Computed values

1. Ag8Y3 in C2/m, monoclinic: HSE theoretical band gap 0.00 eV
2. CdO in P63/mmc, (11-20) surface, 9.6 Å film: HSE theoretical band gap 1.41 eV [lab value: bulk CdO (Fm-3m): optical gap 2.1 eV (mostly optical data, may exceed electronic gap)]
3. (110)-oriented AlPtY2 surface in P4/mmm, tetragonal, 12.5 Å film: HSE theoretical band gap 0.00 eV
4. (010)-oriented Ag2Te3 surface in Immm, orthorhombic, 4.3 Å film: MS-PBEl theoretical band gap 0.00 eV
5. (110)-oriented delta-lithium aluminum oxide surface, 8.2 Å film: GW (G0W0 from r²SCAN) (remark: doubtful) theoretical band gap 6.81 eV
6. ReMoS4 in Pm, monoclinic, isolated sheet, 1 layer: rev-vdW-DF2 theoretical band gap 0.33 eV
7. CuPd8, (110) thin film, about 12 Å thick ({100} on the underlying cubic axes): LDA theoretical band gap 0.00 eV
8. (10-10)-oriented InAu2La surface in P6_3/mmc, hexagonal, 12.5 Å film: BEEF-vdW theoretical band gap 0.00 eV
9. (10-10)-oriented Au2PdLa3Mg3 surface in P-62m, hexagonal, 6.7 Å film: r²SCAN theoretical band gap 0.00 eV
10. (11-20)-oriented KAsSeO6 surface in P312, trigonal, 9.7 Å film: r²SCAN theoretical band gap 2.73 eV
11. CrHfS2Te2 in P2/m, monoclinic, isolated sheet, 1 layer: HSE theoretical band gap 0.00 eV
12. (010)-oriented NaHClBr surface in Cm, monoclinic, 8.8 Å film: HSE theoretical band gap 5.54 eV
13. (001)-oriented BiCa2F surface in P2_1/c, monoclinic, 3.4 Å film: HSE theoretical band gap 1.42 eV
14. (10-10)-oriented PbCa2Br6 surface in P-31m, trigonal, 12.6 Å film: HSE theoretical band gap 4.64 eV
15. Zr3O2 in R-3c, rhombohedral: HSE theoretical band gap 0.00 eV
16. PdBa2PH in P2_1/m, monoclinic: N12-SX theoretical band gap 0.85 eV
17. KNaPdSe2 in Cmc21, (110) surface, 7.1 Å film: HISS theoretical band gap 1.43 eV
18. La2NiCuGe2 in P-6m2: r²SCAN+rVV10 theoretical band gap 0.00 eV
19. (100)-oriented Al2Zn2Mg surface in I4/mmm, tetragonal, 11.6 Å film: optB86b-vdW theoretical band gap 0.00 eV
20. TlHCl2 in P2_1/m, monoclinic, isolated sheet, 3 layers: HISS+SOC theoretical band gap 4.21 eV
21. (110)-oriented CoKRb2H6 surface in Fm-3m, cubic, 8.8 Å film: r²SCAN+rVV10 theoretical band gap 1.45 eV
22. (101)-oriented GaNb4Ge surface in P4/mcc, tetragonal, 10.0 Å film: vdW-DF2 theoretical band gap 0.00 eV
23. (110)-oriented Al2RhTa surface in P4/mmm, tetragonal, 4.1 Å film: HSE theoretical band gap 0.00 eV
24. (0001)-oriented In3Rh2 surface in P-3m1, trigonal, 5.5 Å film: HSEsol theoretical band gap 0.00 eV